{"compound": "Sc2LuAlO6", "space_group": "P-6m2", "system": "at 16 GPa", "method": "DFT-LDA", "hole mass (harmonic mean over directions) [m_e]": 1.488}
{"compound": "MgCdZnO₃", "space_group": "P3m1", "method": "DFT (PBE)", "remark": "doubtful", "hole mass (harmonic mean over directions) [m_e]": 1.116}
{"compound": "HfGeTe₄", "space_group": "Cmc2₁", "method": "DFT (PBE)", "hole mass (harmonic mean over directions) [m_e]": 0.437}
{"compound": "SnPbGe₃SiN₈", "space_group": "Pm", "method": "optB88-vdW", "remark": "doubtful", "hole mass (harmonic mean over directions) [m_e]": 1.690}
{"compound": "Mo2SSe3", "space_group": "P-6m2", "system": "+0.75% biaxial strain in the (0001) plane", "method": "GFN1-xTB (tight binding)", "remark": "doubtful: it relaxed to a cell whose proportions differ from the given one's by over 8%", "hole mass (harmonic mean over directions) [m_e]": 1.493, "energy relative to the unstrained cell [meV/atom]": 1.084, "mean in-plane stress, positive in tension [GPa]": 1.163}
{"compound": "B1 BaO", "system": "P = 1 GPa", "method": "DFT (PBEsol)", "hole mass (harmonic mean over directions) [m_e]": 0.949}
{"compound": "Sc₂InN₃", "space_group": "P-3m1", "method": "DFT (PBEsol)", "hole mass (harmonic mean over directions) [m_e]": 0.394}
{"compound": "ilmenite CdSnO₃", "space_group": "R-3", "system": "under biaxial strain of -1.5% in the (0001) plane, other dimensions fixed", "method": "PBEsol+D3", "remark": "doubtful", "hole mass (harmonic mean over directions) [m_e]": 2.529}
{"compound": "TiWO5", "space_group": "Pmc21", "system": "+0.75% shear strain between [001] and [010]", "method": "DFT (PBE)", "remark": "doubtful: the cell may not be fully relaxed", "hole mass (harmonic mean over directions) [m_e]": 1.739}
{"compound": "Sc2InAl2N5", "space_group": "C2/m", "system": "+1% biaxial strain in the (010) plane", "method": "DFT (PBE)", "remark": "doubtful", "hole mass (harmonic mean over directions) [m_e]": 0.624}
{"compound": "InGaAl₂O₆", "space_group": "R3", "system": "ε_[11-20] = -3%, uniaxial", "method": "DFT (PBEsol)", "hole mass (harmonic mean over directions) [m_e]": 2.086, "energy relative to the unstrained cell [meV/atom]": 8.681, "uniaxial stress, positive in tension [GPa]": -9.196}
{"compound": "tetragonal gamma-LiAlO₂", "system": "(001) biaxial strain, ε = -0.8%", "method": "DFT (PBE)", "hole mass (harmonic mean over directions) [m_e]": 2.442, "energy relative to the unstrained cell [meV/atom]": 0.543, "mean in-plane stress, positive in tension [GPa]": -1.006}
{"compound": "BiSbSe3", "space_group": "Cc", "system": "+2% biaxial strain in the (100) plane, other dimensions held", "method": "WC", "remark": "doubtful: the gap is so narrow that the bands may be inverted", "hole mass (harmonic mean over directions) [m_e]": 0.599}
{"compound": "Ba₈Sb₄OH₂", "space_group": "I4/mmm", "system": "under biaxial strain of +2.4% in the (001) plane, other dimensions fixed", "method": "DFT (PBEsol)", "hole mass (harmonic mean over directions) [m_e]": 0.306, "energy relative to the unstrained cell [meV/atom]": 9.960, "mean in-plane stress, positive in tension [GPa]": 1.895}
{"compound": "Rb₃NbO₈", "space_group": "I-42m", "method": "revTPSS", "remark": "doubtful", "hole mass (harmonic mean over directions) [m_e]": 4.370}
{"compound": "SrAl2TiO6", "space_group": "R32", "system": "at 1.5 GPa", "method": "vdW-DF", "hole mass (harmonic mean over directions) [m_e]": 1.402}
{"compound": "Na₃AlP₂", "space_group": "C2/c", "system": "under biaxial strain of -4.5% in the (001) plane, other dimensions fixed", "method": "DFT-LDA", "hole mass (harmonic mean over directions) [m_e]": 1.277}
{"compound": "Hf2N2O", "space_group": "I4/mmm", "method": "r2SCAN meta-GGA", "remark": "doubtful", "hole mass (harmonic mean over directions) [m_e]": 0.567}
{"compound": "InAl₄As₄Sb", "space_group": "Imm2", "system": "uniaxially strained by +2.4% along [100], zero transverse strain", "method": "DFT-LDA", "hole mass (harmonic mean over directions) [m_e]": 0.166, "energy relative to the unstrained cell [meV/atom]": 5.145, "uniaxial stress, positive in tension [GPa]": 2.773}
{"compound": "WMoS₃Se", "space_group": "P3m1", "system": "ε_[1-100] = -3%, uniaxial", "method": "GFN1-xTB (tight binding)", "hole mass (harmonic mean over directions) [m_e]": 0.834, "energy relative to the unstrained cell [meV/atom]": 8.796, "uniaxial stress, positive in tension [GPa]": -5.439}
{"compound": "BaSrHf2O6", "space_group": "Amm2", "method": "mBJ", "remark": "doubtful", "hole mass (harmonic mean over directions) [m_e]": 1.436}
{"compound": "ZnGeO₃", "space_group": "R3c", "system": "in the ZnSnO₃ lattice", "method": "DFT (PBEsol)", "remark": "doubtful", "hole mass (harmonic mean over directions) [m_e]": 2.251}
{"compound": "CdMgSSe", "space_group": "P3m1", "system": "ε_[1-100] = +0.5%, uniaxial", "method": "DFT-LDA", "hole mass (harmonic mean over directions) [m_e]": 0.391, "energy relative to the unstrained cell [meV/atom]": 0.086, "uniaxial stress, positive in tension [GPa]": 0.226}
{"compound": "Mg₂ZrHfO₆", "space_group": "P4/mmm", "method": "DFT (PBE)", "remark": "doubtful", "hole mass (harmonic mean over directions) [m_e]": 1.861}